Simulation summary

trigonal BaZnOSe in P3m1, No. 156; r²SCAN; high-frequency edge of the phonon DOS 592 1/cm; highest zone-centre LO frequency 591 1/cm; arithmetic mean of the phonon frequencies 182 1/cm; Debye temperature ΘD based on the mean phonon frequency ⟨ω⟩ 349 K; largest phonon DOS gap 130 1/cm; ZPE 33.8 meV atom⁻¹
CoFeF4 in P21/c; r2SCAN+U and HSE06; highest LO frequency of the IR-active modes 539 1/cm
monoclinic IrSbP in P2₁/c, No. 14; r²SCAN; average second-order on-site IFC of Ir atoms 313 N/m; average second-order on-site IFC of Sb atoms 215 N/m; average second-order on-site IFC of P atoms 241 N/m
orthorhombic Zn₇P₁₀ in Fdd2, No. 43, holes; HSE06 with spin–orbit coupling; S (300 K, doping 1e+18 cm⁻³) 558 μV K⁻¹; S (300 K, doping 1e+19 cm⁻³) 362 μV K⁻¹; S (300 K, doping 1e+20 cm⁻³) 184 μV K⁻¹; S (300 K, doping 1e+21 cm⁻³) 66 μV K⁻¹